Within PET-OMAD-S (machine-learned potential), WHfN2 (space group P-6m2) is found to have a formation enthalpy of -1.06 eV atom⁻¹.

Within PET-OMat-S (machine-learned potential), Al3W2 (space group #139) is found to have a formation enthalpy of 0.08 eV atom⁻¹.

NbTaC2 (space group #164) was studied in r2SCAN, where its formation enthalpy equals -0.36 eV atom⁻¹.

Within SevenNet-l3i5 (machine-learned potential), calcite lutetium borate (space group #167) is found to have a formation enthalpy of -3.15 eV atom⁻¹.